DFT results

1. Hf1 O8 Sn3 [Fmm2, no. 42], under 3 GPa pressure: HSE06@PBE theoretical bandgap energy 4.60 eV
2. LuLaTe6, sheet, -0.75% biaxial strain in its plane: DFT-PBE theoretical bandgap energy 0.00 eV
3. Ni1 Si4 Ti2 Zr1 [Pmm2, no. 25]: DFT (LDA) theoretical bandgap energy 0.00 eV
4. Al1 As3 Ga2 [Imm2, no. 44], uniaxial strain ε = +2% along [010]: B3LYP theoretical bandgap energy 1.87 eV
5. Zn3STe2 [C222], +2.4% biaxial strain in the (001) plane: HSE06@PBE theoretical bandgap energy 1.92 eV
6. BiSbTe3, sheet: HSE06@PBE theoretical bandgap energy 1.16 eV
7. T′-La2CuO4 [I4/mmm]: DFT-PBEsol theoretical bandgap energy 0.00 eV
8. scheelite-type strontium molybdate: HSEsol theoretical bandgap energy 5.14 eV